Calculations on H2O adsorbed on a full inhibitor layer of methanethiol (bound by MeSH → CH3S* + ½ H2; 8.1 per nm²) on bare W(110) (1.48 nm² cell, gas at 10 Pa) with transition-state theory on optB88-vdW//r²SCAN+rVV10 (remark: r2SCAN+rVV10 missed its lab check on layers' densities and losses) yield a log10 of the equilibrium site occupancy (fraction of sites) by the intact molecule at 250 °C, neglecting reactions of -8.7.
Calculations on RuO4 adsorbed on a full inhibitor layer of methanethiol (bound by MeSH → CH3S* + ½ H2; 6.2 per nm²) on bare TiN(100) (1.78 nm² cell, gas at 10 Pa) with transition-state theory on rev-vdW-DF2//r²SCAN+rVV10 (remark: not checked against measurements; with estimated vibrations) yield a log10 of the equilibrium site occupancy (fraction of sites) by the intact molecule at 250 °C, neglecting reactions of -0.2.
With transition-state theory on rev-vdW-DF2//r²SCAN+rVV10, we obtain for tricarbonyl(trimethylenemethane)ruthenium adsorbed on a full inhibitor layer of phenol (bound by phenol → C6H5O* + ½ H2; 2.5 per nm²), less one molecule per cell, on clean Ru(0001) surface (supercell area 1.57 nm², p<sub>gas</sub> = 10 Pa) (remark: not checked against measurements; with estimated vibrations) a log10 of the equilibrium site occupancy (fraction of sites) by the intact molecule at 250 °C, neglecting reactions of 0.0.
With transition-state theory on ωB97M-V//r²SCAN+rVV10, we obtain for H2O adsorbed on a full inhibitor layer of CF3COOH (bound by CF3COOH + OH* → C2O2F3* + H2O; 3.4 per nm²) on amorphous SiO2 with 4.1 OH per nm² (1.45 nm² cell, gas at 10 Pa) (remark: r2SCAN+rVV10 missed its lab check on layers' densities and losses; one patch of a glass that a learned potential made; the slab has a lower form) a log10 of the equilibrium site occupancy (fraction of sites) by the intact molecule at 250 °C, neglecting reactions of -7.1.
Calculations on H2 adsorbed on amorphous HfO2 with 6.7 OH per nm², carrying the product of O-H* + Ru(C6H6)(chd) → O-Ru(C6H6)(chd·H)* (1.19 nm² cell, gas at 10 Pa) with transition-state theory on ωB97M-V//r²SCAN+rVV10 (remark: not checked against measurements; one patch of a glass that a learned potential made) yield a log10 of the equilibrium site occupancy (fraction of sites) by the intact molecule at 250 °C, neglecting reactions of -7.1.
With transition-state theory on r²SCAN+rVV10, we obtain for (cyclopentadienyl)tris(dimethylamido)hafnium adsorbed on a full inhibitor layer of isopropanol (bound by iPrOH → C3H7O* + ½ H2; 3.4 per nm²) on clean Cu(111) surface (supercell area 1.48 nm², p<sub>gas</sub> = 10 Pa) (remark: not checked against measurements; with estimated vibrations) a log10 of the equilibrium site occupancy (fraction of sites) by the intact molecule at 250 °C, neglecting reactions of -9.7.